[DFT-r2SCAN] NiPt2Zn (Cmmm): stiffness matrix element C44 = 113 GPa, stiffness matrix element C55 = 67.9 GPa, stiffness matrix element C66 = 109 GPa
[r2SCAN+rVV10] Y3Bi2Se (P-3m1): bulk modulus = 67 GPa
[DFT-r2SCAN] Ti2Ni2Cu2InGa (P-4m2, no. 115): mean Bader charge on titanium atoms = 1.36 e, mean Bader charge on nickel atoms = -0.82 e, mean Bader charge on copper atoms = -0.51 e, mean Bader charge on indium atoms = -0.04 e, mean Bader charge on gallium atoms = -0.01 e
[DFT-r2SCAN] NaLaMgPoO6 (P2_1/m, no. 11): ⟨V_Bader⟩(Na) = 8.9 Å^3, ⟨V_Bader⟩(La) = 17.7 Å^3, ⟨V_Bader⟩(Mg) = 4.6 Å^3, ⟨V_Bader⟩(Po) = 11.5 Å^3, ⟨V_Bader⟩(O) = 14.3 Å^3
[DFT-r2SCAN] V4WRu3 (Pmmm, no. 47): mean ε2 over 800–2500 nm (interband only, no Drude term) = 50
[DFT-r2SCAN] SnP4 (P2_1/c, no. 14): dip position in the reflection spectrum = 460 nm, R at the reflectance dip = 43 %
[DFT-r2SCAN] YCu5Al (Pnma): Cu–Cu nearest-neighbor distance = 2.41 Å, shortest Cu–Al bond length = 2.50 Å, shortest Y–Cu bond length = 2.82 Å
[DFT-r2SCAN] Ni2RhS4 (P-1, no. 2): theoretical energy band gap = 0.0 eV
[DFT-r2SCAN] HP-Bi2O3: B/G = 1.27, longitudinal speed of sound = 2.97 km/s, transverse speed of sound = 1.84 km/s, mean sound speed = 2.03 km/s, Debye temperature (ΘD) = 240 K, κph,min = 0.58 W/(m·K) [observed: Bi2O3 (α, P21/c): Debye temperature = 316 K]
[DFT-r2SCAN] Pd4In3Sn (Im-3m, no. 229): per-atom electron population of the occupied Pd(4d) states = 9.4, EF-referenced center of mass of the occupied Pd 4d partial DOS = -3.37 eV, per-atom electron population of the occupied In(5s) states = 1.0, EF-referenced center of mass of the occupied In 5s partial DOS = -6.53 eV, per-atom electron population of the occupied In(5p) states = 2.1, EF-referenced center of mass of the occupied In 5p partial DOS = -3.99 eV
[DFT-r2SCAN] PbRh2(SeO3)4 (P1, no. 1): per-atom electron population of the occupied Se(4p) states = 2.1, selenium 4p band centre (filled states only, valence band top at zero) = -5.92 eV, per-atom electron population of the occupied O(2p) states = 4.7, oxygen 2p band centre (filled states only, valence band top at zero) = -4.08 eV
[DFT-r2SCAN] BaLaIn6 (Pmm2, no. 25): ⟨V_Bader⟩(Ba) = 28.4 Å^3, ⟨V_Bader⟩(La) = 26.8 Å^3, ⟨V_Bader⟩(In) = 30.0 Å^3
[DFT-r2SCAN] FeCu4Au5 (P4/mmm): size of the spin moment per iron atom with spin-orbit interaction included = 3.26 μ_B
[DFT-r2SCAN] tetragonal TaO(PO4): mean Bader charge on tantalum atoms = 3.11 e, mean Bader charge on phosphorus atoms = 3.94 e, mean Bader charge on oxygen atoms = -1.41 e
[DFT-r2SCAN] Zr5Ti5Ge6 (Amm2, no. 38): optical reflectivity R at 450 nm = 47 %, optical reflectivity R at 550 nm = 53 %, optical reflectivity R at 633 nm = 53 %, optical reflectivity R at 650 nm = 53 %
[DFT-r2SCAN] YAg4Zn2 (I4/mmm): Y-4d N(EF) per eV per Y atom = 1.29, Ag-4d N(EF) per eV per Ag atom = 0.047, Zn-3d N(EF) per eV per Zn atom = 0.006